r2SCAN+rVV10 gives SnBr4 adsorbate on the (101) surface of α-cristobalite SiO2 with a single silanol coverage of 4.9 per nm² (coverage 0.61 per nm², intact) a Bader charge on the adsorbate (net, positive for electron loss) of 0.02 e and a VL shift upon adsorption of 0.34 eV.

r2SCAN+rVV10 predicts that CoCp2 adsorbed on amorphous Si3N4 with 4.3 NH2 and 4.3 NH per nm² (coverage 0.86 per nm², intact) (remark: one small patch, and a learned potential made the glass; the surface is metastable, as it has a lower form) has a Bader charge on the adsorbate (net, positive for electron loss) of -0.01 e, a VL shift upon adsorption of -0.10 eV and a size of the Hirshfeld-partitioned spin moment on the adsorbed species of 1.01 μB.

r2SCAN+rVV10 gives NH3 adsorbed on fluorinated α-Al2O3(0001), with 15.3 bridging F per nm² (coverage 0.73 per nm², intact) a Bader charge on the adsorbate (net, positive for electron loss) of 0.03 e and a VL shift upon adsorption of -0.50 eV.

r2SCAN+rVV10 gives dimethylaluminum chloride on clean Re(0001) (coverage 0.95 per nm², intact) (remark: at best metastable, as a reacted form is lower in r2SCAN+rVV10) a Bader charge on the adsorbate (net, positive for electron loss) of 0.21 e and a work function change upon adsorption of -0.42 eV.

rev-vdW-DF2 predicts that atomic B adsorbed on Al/Rh-terminated RhAl(110) has a Bader charge on the adsorbate (net) of -0.04 e, a work function shift on adsorption at 1 adsorbate per 1.01 nm² of 0.02 eV and an ω_max of the adsorbate (harmonic) of 596 1/cm.

r2SCAN+rVV10 predicts that CoCp(CO)2 adsorbed on hydroxylated anatase TiO2(001), with 4.7 terminal OH per nm² (coverage 0.78 per nm², intact) (remark: the real surface's reconstruction is left out) has a Bader charge on the adsorbate (net, positive for electron loss) of 0.03 e and a VL shift upon adsorption of -0.50 eV.

r2SCAN+rVV10 gives MoOCl4 adsorbed on bare RuAl(110) (coverage 1.00 per nm², intact) (remark: at best metastable, as a reacted form is lower in r2SCAN+rVV10) a Bader charge on the adsorbate (net, positive for electron loss) of -2.00 e and a work function change upon adsorption of 0.64 eV.

rev-vdW-DF2 predicts that CO* on Ni/Si-terminated NiSi(111) with Si* preadsorbed at 5.2 nm⁻² (1.16 nm² cell) has a Bader charge on the adsorbate (net) of -0.18 e, an adsorption-induced work function change of 0.03 eV and an ω_max of the adsorbate (harmonic) of 2007 1/cm.